CdCu4Ti in F-43m, cubic | r2SCAN-L | ΔHf: -0.04 eV per atom
Al8Ni2PtIrCo4 in Fmm2, orthorhombic | r²SCAN | ΔHf: -0.71 eV per atom
Pt3CrAs2 in Ibam, orthorhombic | r²SCAN (remark: not the ground state) | ΔHf: -0.09 eV per atom
RhW2Ta in Fm-3m, cubic | LDA (remark: doubtful: it includes the strain energy of another functional's geometry) | ΔHf: 0.17 eV per atom
Hf2N2Se in P63/mmc | LDA | ΔHf: -2.17 eV per atom
Ni2Pt3Co2 in I4mm, tetragonal | LDA (remark: doubtful: it includes the strain energy of another functional's geometry) | ΔHf: -0.02 eV per atom
CeCs2Br6 in P-3m1, trigonal | PET-OMat-S (machine-learned potential) | ΔHf: -1.92 eV per atom
Ca3SiO in Imma | N12 (remark: doubtful: it includes the strain energy of another functional's geometry) | ΔHf: -1.38 eV per atom
Ca2MgPt4Ge3 in P-4m2 | HSE06 | ΔHf: -0.90 eV per atom
Y4SiPTeSe in Imma, orthorhombic, C2/m ordered phase, 100% dissimilar pairs | r²SCAN | ΔHf: -1.61 eV per atom
SnHgCu2S4 in Aem2, orthorhombic | r²SCAN | ΔHf: -0.32 eV per atom
CuMnS2 in R-3m, rhombohedral | PBEsol | ΔHf: -0.41 eV per atom
Ni3Fe2Mn5 in P4/mmm, tetragonal | HSE06 (remark: doubtful: it includes the strain energy of another functional's geometry) | ΔHf: 0.09 eV per atom
ordered PtS1.5Se0.25Te0.25 in P3m1, trigonal | MS-B86bl (remark: doubtful: it includes the strain energy of another functional's geometry) | ΔHf: -0.24 eV per atom
BiAsTe3 in R3m, rhombohedral | PET-OMAD-S (machine-learned potential) (remark: doubtful: it includes the strain energy of another functional's geometry) | ΔHf: -0.10 eV per atom
Zr2WS2Se4 in P3m1, trigonal | r2SCAN+D3(BJ) | ΔHf: -1.10 eV per atom